Crystal; Case; Functional; Remark; ε(+1/0) − E_VBM (monolayer WS2) [eV]; E_CBM(monolayer WS2) − ε(+1/0) [eV]; Thermodynamic transition level ε(+1/0) relative to the valence band maximum of amorphous HfO2 [eV]; Energy from the +1/0 transition level up to the amorphous HfO2 CBM [eV]
S_O defect near the amorphous HfO2/1L WS2 interface; distance to interface 1 = 1.3 Å, in a-HfO2, Hf coordination number 3; HSE06+D3(BJ); "one site in one model; a metastable level; this method missed its lab check"; 0.23; 1.84; 1.49; 4.06